With r²SCAN, we obtain for C40 CrSi2 ((0001) biaxial strain, ε = -2%) a lowest ω_opt(Γ) (< 0 if imaginary) of 213.2 cm-1.
Calculations on Pt3S (Cmcm, no. 63) with HSE yield a lowest ω_opt(Γ) (< 0 if imaginary) of 37.95 cm-1.
With r²SCAN, we obtain for Cd2SnPbGe2P2As2 (P1, no. 1) ((100) biaxial strain, ε = +1.6%) a lowest ω_opt(Γ) (< 0 if imaginary) of 37.58 cm-1.
With CHGNet 0.3.0 (machine-learned potential), we obtain for LaPdSn (P-62m) (+4.5% uniaxial strain along [11-20], other dimensions held) a lowest ω_opt(Γ) (< 0 if imaginary) of 18.74 cm-1.
Calculations on ordered Hf0.5Ti0.5O2 (I4_1md, no. 109) (+2.4% uniaxial deformation along [001]) with r²SCAN yield a lowest ω_opt(Γ) (< 0 if imaginary) of -41.24 cm-1.
Calculations on TiIrCdAl (F-43m) with rVV10 yield a lowest ω_opt(Γ) (< 0 if imaginary) of 102.3 cm-1.
With r²SCAN, we obtain for In5NP2As2 (R3m, no. 160) (under 1 GPa) a lowest ω_opt(Γ) (< 0 if imaginary) of 32.43 cm-1.
Calculations on MgLa2SnO6 (R-3) (+1.6% uniaxial strain along [0001]) with PET-OMAD-S+D3(BJ) (machine-learned potential) yield a lowest ω_opt(Γ) (< 0 if imaginary) of 59.97 cm-1.
With r²SCAN, we obtain for BeZnSe2 (Pmc2_1, no. 26) a lowest ω_opt(Γ) (< 0 if imaginary) of 63.98 cm-1.
With r²SCAN, we obtain for InGa3Al2Sb6 (Cm, no. 8) a lowest ω_opt(Γ) (< 0 if imaginary) of 36.57 cm-1.
With EAM (force field), we obtain for Fe2Ni3Pd (P4/mmm, no. 123) (remark: doubtful: it relaxed to a cell whose proportions differ from the given one's by over 8%) a lowest ω_opt(Γ) (< 0 if imaginary) of 96.38 cm-1.
Calculations on rock-salt ZnO (+1% uniaxial deformation along [001]) with AM05 yield a lowest ω_opt(Γ) (< 0 if imaginary) of 175.4 cm-1.